Crystal, Space group, Case, measured, Theory, Remark, Result
Sn2SiGe3, P3m1, -, -, DFT-PBE, doubtful, average DOS within approximately ±0.2 eV of the Fermi level 0.051 states/eV per atom
CaCo2Ge2, I4/mmm, -, -, optB86b-vdW, -, average DOS within approximately ±0.2 eV of the Fermi level 0.467 states/eV per atom
α-AgF2, Pbca, "sheet, 1 layer", -, rev-vdW-DF2, -, average DOS within approximately ±0.2 eV of the Fermi level 0.811 states/eV per atom
TiNbAlC, P-3m1, -, -, DFT-r2SCAN, -, average DOS within approximately ±0.2 eV of the Fermi level 0.284 states/eV per atom
TiPdSi2(010) surface, P21/m, 3.5 Å film, -, PW91, -, average DOS within approximately ±0.2 eV of the Fermi level 0.766 states/eV per atom
L10 FeNi, P4/mmm, -, "Fe0.5Ni0.5 (alloy, Fm-3m): ordered moment 2.54 μB (single crystal, for Fe, 300 K, disordered, neutron scattering)", DFT-PBEsol, -, average DOS within approximately ±0.2 eV of the Fermi level 0.626 states/eV per atom; average Fermi velocity 4.536 10⁵ m/s; spin polarisation near the Fermi level -27.44 %; largest atomic spin magnetic moment 2.528 Bohr magnetons
CsCl-type RuSi(110) surface, -, 8.2 Å film, -, DFT-r2SCAN, doubtful, average DOS within approximately ±0.2 eV of the Fermi level 0.407 states/eV per atom
HfNbSe4, P2/m, "sheet, 1 layer", -, DFT (LDA), -, average DOS within approximately ±0.2 eV of the Fermi level 0.423 states/eV per atom
Ta(110) surface, Im-3m, 9.3 Å film, -, DFT-PBEsol, -, average DOS within approximately ±0.2 eV of the Fermi level 1.274 states/eV per atom
NbWCN(11-20) surface, P3m1, 8.7 Å film, -, r2SCAN+SOC, -, average DOS within approximately ±0.2 eV of the Fermi level 0.466 states/eV per atom
MgAl2, P-3m1, -, -, PBE+D3(BJ), -, average DOS within approximately ±0.2 eV of the Fermi level 0.357 states/eV per atom; average Fermi velocity 11.65 10⁵ m/s
FePdSi4(11-20) surface, R-3m, 7.5 Å film, -, DFT-PBEsol, -, average DOS within approximately ±0.2 eV of the Fermi level 0.546 states/eV per atom